When Ag2In6Sn (C2/m) is calculated with r²SCAN, the volume is 26 Å³ per atom.

We ran r²SCAN on Mn3FeTe6 (R3) and found that its volume is 26 Å³ per atom.